crystal, symmetry, theory, result
BeAl2Ge2As4, "P-4, no. 81", r2SCAN+rVV10, crystallographic density D_x 4.39 g/cm³; ΔE vs. competing phases 21 meV per atom; cohesive energy per atom 3.88 eV/atom
Li7O3, "P-3m1, no. 164", DFT (r2SCAN), crystallographic density D_x 1.73 g/cm³; ΔE vs. competing phases 12 meV per atom; cohesive energy per atom 3.73 eV/atom; density of states at the Fermi level 0.05 per eV per atom